DFT results

[r2SCAN] orthorhombic CrB, under +2.25% shear between [001] and [010]: mean distance to the nearest neighbour = 1.949 Å, shortest distance from B to its first shell of neighbours = 1.758 Å, longest distance from B to its first shell of neighbours = 1.783 Å
[r2SCAN] stannite Cu2HgGeS4 [I-42m], under +3.38% shear between [001] and [110]: mean distance to the nearest neighbour = 2.302 Å, shortest distance from S to its first shell of neighbours = 2.249 Å, longest distance from S to its first shell of neighbours = 2.584 Å
[r2SCAN] NiAs2 [C2/c], in the unit cell of PdAs2: mean distance to the nearest neighbour = 2.404 Å, mean distance from the Ni site to its 4 nearest neighbours = 2.417 Å
[r2SCAN] TiTaCu [P4/nmm], on the lattice of TiWCu: mean distance to the nearest neighbour = 2.629 Å, mean distance from the Ta site to its 14 nearest neighbours = 2.922 Å
[HSE06] ilmenite NiTiO3, +4.5% [1-100] uniaxial strain, lateral dimensions fixed (remark: not the ground state): mean distance to the nearest neighbour = 1.910 Å, shortest distance from Ni to its first shell of neighbours = 2.065 Å, longest distance from Ni to its first shell of neighbours = 2.163 Å
[rev-vdW-DF2] Te [Fmmm] (remark: doubtful): mean distance to the nearest neighbour = 2.953 Å, lattice constant a = 4.124 Å, lattice constant c = 12.15 Å, mean distance from the Te site to its first shell of neighbours = 2.953 Å
[r2SCAN] Ba2NiHg [R3m], in the unit cell of Ba2NiZn: mean distance to the nearest neighbour = 2.956 Å, mean distance from the Hg site to its 3 nearest neighbours = 2.541 Å
[r2SCAN] AlLa [Pm-3m], on the lattice of MgLa: mean distance to the nearest neighbour = 3.444 Å, mean distance from the Al site to its 8 nearest neighbours = 3.444 Å